formula & space group & functional & GH [GPa] & Young's modulus (Voigt–Reuss–Hill average) [GPa] & Poisson's ratio (Voigt–Reuss–Hill average) & empirical Vickers hardness estimate [GPa] & polycrystalline longitudinal elastic wave velocity vl [km s⁻¹] & polycrystalline transverse sound velocity [km s⁻¹] \\
\hline
monoclinic In₅GaAs₂Sb₄ & #5 & PET-OMAD-S (machine-learned potential) & 21.35 & 55.32 & 0.296 & 3.224 & 3.605 & 1.941 \\